Computed values

HfZrO4 (Pc), C on O's site next to N on O's site, polar orthorhombic phase, Hf and Zr in alternate (001) planes, charge -1, on the O site with 2 Hf at 2.12 to 2.24 Å and 2 Zr at 2.15 to 2.26 Å and the O site with 2 Zr at 2.04 to 2.16 Å and 1 Hf at 2.13 Å; r2SCAN (remark: such values missed their lab check); initial-state ΔBE(O 1s) vs. defect-free crystal (single atom at r = 3.5 Å from defect center) 0.02 eV; initial-state ΔBE(O 1s) vs. defect-free crystal (single atom at r = 4.3 Å from defect center) -0.33 eV
Si–O bond cleavage in the silicon oxynitride cluster model Si(NH2)2(OH)-OSiH3 by HF in aqueous solution, with 3 extra explicit water molecules and 1 M etchant, via an associative route; DLPNO-CCSD(T)/CBS//B3LYP-D4 plus ωB97M-V/SMD solvation (remark: this method missed its lab check); Int3 adduct free energy vs. free reactants (25 °C) -43.6 kJ/mol; Gibbs energy change from the isolated reactants to the fourth transition state (silicon–fluorine bond formation) at 25 °C -9.9 kJ/mol; relative Gibbs energy of intermediate 4 (adduct, 25 °C, separated reactants taken as zero) -70.0 kJ/mol; Gibbs free energy of the fifth transition state (Si–O bond cleavage) relative to the separated reactants at 25 °C 8.8 kJ/mol; ΔG(separated reactants → product complex) at 25 °C -36.3 kJ/mol
the gas-phase dissociation SnH2(OMe2)⁺ → SnH(OMe2)⁺ + H; ωB97M-V//ωB97X-D3(BJ) (remark: not checked against measurements); reaction energy for dissociation at 0 K 1.40 eV
otherwise clean Si(001)-2×1, strained by +1.5% in its plane, reaction SiH2Cl* → SiH2* + Cl* (decomposition of an adsorbed fragment; the group's Cl moves to a surface Si atom that is three or more bonds from its site, and its Si atom bonds to a surface Si atom that is two bonds from its site) at the two atoms of one dimer (Si-SiH2Cl and Si-Cl), 2.44 nm² cell; HSE06-D3(BJ)//r2SCAN+rVV10 (remark: not checked against measurements; a bare dimer is flat rather than buckled in some state; on this stretched face a flat dimer may be lower; the path was followed in a higher electronic state); reaction energy, E(products) − E(reactants) -0.61 eV